DFT results

Calculations on CuCo4Ti (space group F-43m) with mBEEF (remark: doubtful) yield a heat of formation of -0.14 eV atom⁻¹. With hybrid DFT (HSE06), we obtain for LaY4 (space group Cmmm) a heat of formation of 0.02 eV atom⁻¹. With DFT (PBEsol), we obtain for W5SiN6 (space group P3m1) a heat of formation of -0.36 eV atom⁻¹. With DFT (r2SCAN), we obtain for Cu3IrMg4 (space group P4/mmm) a heat of formation of -0.15 eV atom⁻¹.